{"compound": "reaction Ru(cymene)(chd)* → Ru(chd)* + cymene* on Ru(10-15) precovered with 5.9 CO per nm²", "system": "1.69 nm² cell, chd: 1,3-cyclohexadiene, cymene: p-cymene", "method": "rev-vdW-DF2", "remark": "this method missed its lab check on clean surfaces' barriers; the barrier may be too high, as the path starts above the reactants' lowest state; the clean surface was searched harder than the layer; only an estimate, as no saddle converged", "energy of the transition state less that on the clean surface, both relative to the gas [eV]": 2.21}
{"compound": "reaction Ni(CH2CHCH2)(Cp)* → Ni(CH2CHCH2)* + (Cp)* on Ni-terminated δ-Ni2Si(100) (axes b < a < c) precovered with 1.9 CH2CHCH2 per nm²", "system": "supercell area of 1.05 nm²", "method": "r²SCAN+rVV10//rev-vdW-DF2", "remark": "the same calculation in rev-vdW-DF2 missed its lab check on clean surfaces' barriers; the layer rearranges into a higher form than its reference, and a lower one may exist; it binds differently on the clean surface", "energy of the transition state less that on the clean surface, both relative to the gas [eV]": 1.25}